{"compound": "NaMg2AlS4", "space_group": "I-42m, tetragonal", "system": "(100) facet, 6.0 Å film", "method": "hybrid DFT (HSE06)", "ionization potential [eV]": 6.4}
{"compound": "ScNb2Si2", "space_group": "P4/mbm", "system": "(100) surface, 6.9 Å film", "method": "DFT (PBEsol)", "calculated band gap [eV]": 0.0}
{"compound": "DyNiIn2", "space_group": "Cmcm, orthorhombic", "system": "(001) facet, 3.7 Å film", "method": "MS-PBEl", "net magnetic moment μ [Bohr magnetons per atom]": 1.2}
{"compound": "ordered Sr0.5Ca0.5NbO3", "space_group": "I-42m, tetragonal", "method": "DFT (PBEsol)", "minimum optical phonon frequency ω_min at the Γ point (imaginary modes negative) [cm^-1]": -94.50}
{"compound": "Ag3Zn3Al", "space_group": "P63/m", "system": "neutral Al-on-Zn antisite, 28-atom cell", "method": "DFT (r2SCAN)", "average outward displacement of the defect's nearest neighbors [angstrom]": 0.010, "maximum displacement of a host atom from its unrelaxed position [angstrom]": 0.029}
{"compound": "Ni2Cu3Ag3Al2", "space_group": "Pm", "method": "MACE-MPA-0 (machine-learned potential)", "volume per atom [Å³ per atom]": 14}
{"compound": "RhNi4", "space_group": "I4/m", "method": "MACE-MPA-0 (machine-learned potential)", "compression modulus [GPa]": 214}
{"compound": "TaNb2Si6", "space_group": "C222, orthorhombic", "method": "WC", "DOS within ~0.2 eV of EF [states/eV per atom]": 0.369}
{"compound": "Ga5AlAs2Sb4", "space_group": "Pmm2, orthorhombic", "system": "neutral gallium on the antimony site (GaSb) (site 4 of 4), 24-atom cell, from the pure elements", "method": "r2SCAN+D4", "remark": "doubtful", "formation energy [eV]": 1.5}
{"compound": "CuB2SnO6", "space_group": "P-1, triclinic", "system": "sulfur on the oxygen site (SO) (site 1 of 3), 1 in 18", "method": "DFT (PBEsol)", "total magnetization of the cell [Bohr magnetons]": 2.999, "largest atomic spin magnetic moment [Bohr magnetons]": 0.643}
{"compound": "ordered Ge0.75Si0.25C", "space_group": "P-6m2, hexagonal", "method": "HSE06+D3(BJ)", "calculated largest energy gap near the Fermi level [eV]": 2.279, "calculated gap between the highest occupied and lowest unoccupied levels [eV]": 2.279}
{"compound": "Cs2CeBr6", "space_group": "P-3m1, trigonal", "method": "DFT (PBEsol)", "calculated band gap [eV]": 1.3}
{"compound": "Zr5Sn3C", "space_group": "P63/mcm, hexagonal", "system": "neutral missing zirconium atom (VZr) (17-fold site), 36-atom cell", "method": "DFT (r2SCAN)", "maximum displacement of a host atom from its unrelaxed position [angstrom]": 0.122}
{"compound": "Cu2HgSnS2Te2", "space_group": "C2, monoclinic", "system": "zinc on the copper site (ZnCu), 1 in 8", "method": "HSE12", "DOS within ~0.4 eV of EF [states/eV per atom]": 0.166}
{"compound": "scheelite-type ScVO4", "space_group": "I41/a", "system": "(001) surface, 13.2 Å film", "method": "HISS", "ionization potential [eV]": 9.6}
{"compound": "Ti4GaC2", "space_group": "Cmcm, orthorhombic", "system": "neutral missing titanium atom (VTi) (14-fold site), 42-atom cell", "method": "r2SCAN+SOC", "DOS within ~0.4 eV of EF [states/eV per atom]": 0.504}